Simulation summary

the gas-phase reaction SiMe3(OiPr) → SiMe2(OiPr) + Me was studied in a collision-limit estimate on CCSD(T)//PBE0-D3(BJ) (remark: not checked against measurements), where its upper-bound log10 k(p→∞) at 200 °C, with k in s⁻¹ equals -24.0, its upper-bound log10 k(p→∞) at 300 °C, with k in s⁻¹ equals -16.5 and its upper-bound log10 k(p→∞) at 400 °C, with k in s⁻¹ equals -11.3.
A surface Al atom (bonded to 5 O, and to F of the adsorbate; 0.9 Å below the adsorbate-free surface's top heavy atom) beside reacted PF5 (split into F4HOP (with OH from the slab, with no bond to the surface) and F (on Al)) on hydroxylated α-Al$_{2}$O$_{3}$(0001) (15.3 bridging OH/nm²) (coverage 0.73 × 10¹⁴ cm⁻²) was studied in PBEsol ΔSCF on r2SCAN+rVV10 geometries (remark: its lab check passed, but had no case like this; other products may be lower), where its Al 2p3/2 binding energy shift relative to the substrate peak equals 0.14 eV.